Simulation summary

Crystal; Symmetry; Functional; Work function Φ [eV]
Pt5Mn3(2 2 1) surface; Cmmm, orthorhombic; r2SCAN; 4.95
Th2YSi2(2 1 0) surface; P4/mbm, tetragonal; r2SCAN; 3.61